Computed values

Within GGA-PBE, vacancy-ordered double perovskite Cs2SnCl6 (remark: doubtful) is found to have a directional harmonic mean hole mass ⟨1/m_h*⟩⁻¹ of 2.245 m₀.